First-principles data

With r²SCAN+U, we obtain for monoclinic Sn2CrBa3O9 (C2/m, no. 12) a calculated density of 6.98 g/cc and a formation energy with respect to competing phases of 55 meV/atom.